Calculations on the reaction HCOOH* → HCO* + OH* on Ir(111) precovered with 2.5 Me-amd per nm² (1.61 nm² cell, Me-amd: N,N'-dimethylacetamidinate) with rev-vdW-DF2 (remark: this method missed its lab check on clean surfaces' barriers; any barrier to entering the layer is left out) yield a transition-state energy relative to the gas-phase reactant of -0.44 eV.
Calculations on a C atom (in C12H29N3Ta; bonded to 2 H, N and C; one of 4 alike) of the adsorbed product of the step O-H* + Ta(NtBu)(NEt2)3 → O-Ta(NtBu)(NEt2)2* + HNEt2 on amorphous HfO2 bearing 6.7 OH groups per square nanometer (coverage 0.84 per nm²) with r²SCAN on r²SCAN+rVV10 geometries (remark: one small patch, and a learned potential made the glass; the product may have lower forms) yield a ground-state Bader charge of C of 0.40 e, a Q_Bader of C (final state, incl. core-hole charge) of -0.71 e, an increase in the adsorbate's Bader electron population with the core hole (an overestimate of the charge transfer) of 0.09 and a highest minus lowest initial-state C 1s core-level shift (CLS) among like atoms of 0.66 eV.
Calculations on the reaction AlH(CH3)2* → Al(CH3)2* + H* on Al-terminated θ-CuAl2(001) precovered with 2.2 dmap per nm² (1.83 nm² cell, dmap: 1-dimethylamino-2-propoxide) with r²SCAN+rVV10//rev-vdW-DF2 (remark: the same calculation in rev-vdW-DF2 missed its lab check on clean surfaces' barriers; the layer rearranges into a higher form than its reference, and a lower one may exist; the surface itself rearranges) yield an activation energy from the adsorbed reactant of 0.56 eV.
With transition-state theory with Eckart tunneling on PBE0-D3(BJ)//ωB97X-D3(BJ), we obtain for the gas-phase protolysis MoO2(acac)2 + H2O2 → MoO2(acac)(OOH) + Hacac (Hacac: acetylacetone (enol), acac: acetylacetonate) (remark: the same calculation in ωB97M-V missed its lab check on rates) a base-10 logarithm of the limiting high-pressure rate constant k_∞ in cm³ molecule⁻¹ s⁻¹ at 100 °C of -14.5, a base-10 logarithm of the limiting high-pressure rate constant k_∞ in cm³ molecule⁻¹ s⁻¹ at 200 °C of -14.5, a base-10 logarithm of the limiting high-pressure rate constant k_∞ in cm³ molecule⁻¹ s⁻¹ at 300 °C of -14.5 and a base-10 logarithm of the limiting high-pressure rate constant k_∞ in cm³ molecule⁻¹ s⁻¹ at 400 °C of -14.5.
Calculations on the reaction Ti(CH3NCH2)(N(CH3)2)2(Cp)* → Ti(N(CH3)2)2(Cp)* + CH3NCH2* on Si-terminated TiSi(210) (axes b < c < a) with harmonic transition-state theory on rev-vdW-DF2 (remark: this method missed its lab check on barriers; the barrier may be too low, as DFT didn't follow the whole path) yield a log₁₀ of the forward rate constant k_f (s⁻¹) at 200 °C of 11.1, a log₁₀ of the forward rate constant k_f (s⁻¹) at 300 °C of 11.4, a log₁₀ of the forward rate constant k_f (s⁻¹) at 400 °C of 11.6 and a lg(k_rev/s⁻¹) at 300 °C, site-normalised, unit coverages of -0.4.
With r²SCAN, we obtain for a nearest-neighbor Mo_In–V_In pair in bixbyite indium sesquioxide in Ia-3 (on the In site with 6 O neighbours at a mean 2.19 Å and the In site with 6 O neighbours at a mean 2.19 Å, net spin 1 μB at charge +3 and 0 μB at charge +2) (remark: one charge is never the lowest (negative U); this method missed its lab check) an ε(2+/3+) − E_v of 0.58 eV and an E_c − ε(2+/3+) of 1.09 eV.
With RPBE on rescaled r²SCAN geometries, we obtain for a free-standing wire, 1.19 nm across and running along [0001], of trigonal Ni2Al3 in P-3m1 (40 atoms per repeat, as Al24Ni16, 300 K, current along the wire) (remark: not checked against measurements) a ballistic conductance of 9.00 G₀, a ballistic conductance per unit cross-sectional area of 0.608 ×10¹⁵ S/m², a ballistic conductance per area normalized to the bulk value of 1.35 and a bulk-normalized conductivity (CRTA, same τ as bulk) of 0.864.
With optB88-vdW//rev-vdW-DF2, we obtain for (CH3)3CNH2 on the TMM-covered Ru(0001) surface (2.9 TMM nm⁻²) (1.02 nm² cell, tmm: trimethylenemethane) (remark: the same calculation in rev-vdW-DF2 missed its lab check on clean surfaces; it binds differently on the clean surface) a shift in adsorption energy vs. the clean surface (positive if weaker) of 0.96 eV.
With DD-PBE0 on HSE06 geometries, we obtain for a nearest-neighbor Hf_Al–Zr_Al pair in wurtzite aluminium nitride (charge -1, spin 1/2, about Cs symmetry, nucleus: Al with 4 N at 1.87 to 1.89 Å, 2.82 Å from the atom with the most spin, mean of 2 alike) a ²⁷Al C_Q of -3.20 MHz and a Voronoi spin population of the atom of 0.053 electrons.
With r²SCAN+rVV10, we obtain for an individual Mg adatom at the Ti(0001) B-step with triangular microfacets (remark: this method missed its lab check on barriers) a barrier to adatom hopping along the ascending step edge, on the lower terrace side of 0.151 eV, an E_hop for descent over the step (from the upper edge) of 0.740 eV and a step-descent barrier by exchange, from the upper step edge of 0.506 eV.
Calculations on the F-43m phase of BP with Sn-for-B substitution at 6.25% of the B positions (doping level 2.7×10²¹ cm⁻³) (periodic array of neutral dopants, at the undoped r2SCAN lattice, no spin-orbit coupling) with HSE06 on r²SCAN geometries (remark: this method missed its lab check) yield a computed doping-induced band gap change between the host-like band edges of -0.362 eV.
Calculations on the reaction Si-H* + ZrI4 → Si-ZrI3* + HI (ligand exchange on a hydrogen-ended surface) on H-saturated Si(100)-2×1 (two H per dimer, one on each Si) (1.18 nm² cell) with r²SCAN+rVV10 (remark: not checked against measurements) yield an E(pre-reaction complex) − E(surface) − E(gas-phase reactant) of -0.47 eV, a reaction energy from separated reactants to separated products of 1.24 eV, a reaction energy ΔE from non-interacting reactants to adsorbed products, desorption not included of 1.16 eV and a desorption energy of the gaseous byproduct of 0.08 eV.